Simulation summary

Within r²SCAN+U, 1:2 ordered perovskite Ba3CoTa2O9 is found to have a main component V_zz of the EFG tensor at Co of 9.99 ×10²¹ V/m², a (V_xx − V_yy)/V_zz at the Co site of 0.00, a Co quadrupolar coupling constant C_Q (absolute value) of 101 MHz, a maximum cobalt nuclear quadrupole resonance (NQR) frequency of 21.7 MHz, a main component V_zz of the EFG tensor at Ta of 2.78 ×10²¹ V/m² and a (V_xx − V_yy)/V_zz at the Ta site of 0.01.
cubic lithium thallium chromium fluoride LiTl2CrF6 [Fm-3m] was studied in HSE, where its size of the largest magnetic moment inside any chromium atomic sphere equals 2.45 Bohr magnetons.
MoO2 [R3m] was studied in r²SCAN+U+rVV10, where its main component V_zz of the EFG tensor at Mo equals -2.39 ×10²¹ V/m², its (V_xx − V_yy)/V_zz at the Mo site equals 0.00, its Mo quadrupolar coupling constant C_Q (absolute value) equals 1.27 MHz and its maximum molybdenum nuclear quadrupole resonance (NQR) frequency equals 0.382 MHz.
Within r²SCAN, monoclinic ScP3O9 [Cc] is found to have a band gap pressure coefficient of 79.1 meV/GPa, a calculated band gap volume deformation potential of -3.83 eV, a calculated direct-gap volume deformation potential a_V of -3.79 eV and a B of 48.5 GPa.
Within r²SCAN, Tl2AgF6 [P42/mnm] is found to have a Drude plasma energy ħΩ_p of 2.61 eV, a √⟨v_F²⟩ of 5.61 ×10⁵ m/s, a product of electrical resistivity ρ and carrier mean free path λ of 40.8 ×10⁻¹⁶ Ω m², a min. plasma freq. of 1.98 eV, a max. plasma freq. of 2.88 eV and a product of bulk resistivity and mean free path (ρ_0λ) along the optimal axis of 33.7 ×10⁻¹⁶ Ω m².
Within r²SCAN shifted to the HSE06 gap, SD-Li2PO2N is found to have an energy at which direct absorption first reaches 1 per micrometre of 8.31 eV, a calculated blueshift of the absorption onset from the bandgap of 0.74 eV, an energy at which direct absorption first reaches 10 per micrometre of 8.56 eV, a direct-transition absorption coefficient α(589 nm) of 0.00 per μm and an ideal solar cell efficiency η (thickness L = 0.5 μm, direct absorption) of 0.0 %.
Within r²SCAN, orthorhombic scandium platinum tin oxide Sc4PtSnO [Cmcm] is found to have a Drude plasma energy ħΩ_p of 1.59 eV, a √⟨v_F²⟩ of 2.00 ×10⁵ m/s, a product of electrical resistivity ρ and carrier mean free path λ of 44.0 ×10⁻¹⁶ Ω m², a min. plasma freq. of 1.07 eV, a max. plasma freq. of 1.79 eV and a product of bulk resistivity and mean free path (ρ_0λ) along the optimal axis of 34.9 ×10⁻¹⁶ Ω m².
rhombohedral intermetallic Cu4Zn3 [R-3] was studied in r²SCAN, where its V/N equals 12 Å^3/atom.
Within r²SCAN, rhombohedral La2OSeF2 [R-3m] is found to have a shear modulus of 47.4 GPa, a Young's modulus (Y) of 122 GPa, a ν of 0.29, a crystal density of 6.14 g/cc, a B of 97.2 GPa and a universal anisotropy index A^U of 0.15.
Sc2MgIr4Al [P4/mmm] was studied in r²SCAN, where its Al quadrupolar coupling constant C_Q (absolute value) equals 0.167 MHz and its maximum aluminum nuclear quadrupole resonance (NQR) frequency equals 0.050 MHz.
Within r²SCAN, paranatrolite (Na2Al2Si3O10·3H2O) is found to have a band gap pressure coefficient of 94.2 meV/GPa, a calculated band gap volume deformation potential of -4.51 eV, a calculated direct-gap volume deformation potential a_V of -4.38 eV and a B of 47.9 GPa.
orthorhombic intermetallic Zr6IrCu5 [Cmmm] was studied in r²SCAN, where its Zr 4d partial density of states at the Fermi level per eV per Zr atom equals 1.24, its Ir 5d partial density of states at the Fermi level per eV per Ir atom equals 0.22 and its Cu 3d partial density of states at the Fermi level per eV per Cu atom equals 0.20.
Within r²SCAN, Ti4IrS8 [C2/m] is found to have a CIELAB lightness L* of 66, a redness (a*) of 0.00, a CIE b* of 0.00 and a C* of 0.00.
triclinic C20H22Cl2N2O6PdS2 [P-1] was studied in r²SCAN+rVV10, where its ⟨V_Bader⟩(N) equals 6.8 Å^3, its ⟨V_Bader⟩(H) equals 5.9 Å^3, its ⟨V_Bader⟩(Pd) equals 18.5 Å^3, its ⟨V_Bader⟩(C) equals 10.1 Å^3, its ⟨V_Bader⟩(O) equals 16.6 Å^3 and its ⟨V_Bader⟩(S) equals 17.6 Å^3.
Within r²SCAN, tetragonal silver zinc fluoride Ag2ZnF8 [P4/mcc] is found to have a main component V_zz of the EFG tensor at F of 20.8 ×10²¹ V/m² and a (V_xx − V_yy)/V_zz at the F site of 0.23.
Within r²SCAN+U, K2Cu2TeO6 [C2/m] is found to have a ⟨V_Bader⟩(K) of 18.4 Å^3, a ⟨V_Bader⟩(Cu) of 10.4 Å^3, a ⟨V_Bader⟩(Te) of 8.7 Å^3 and a ⟨V_Bader⟩(O) of 14.3 Å^3.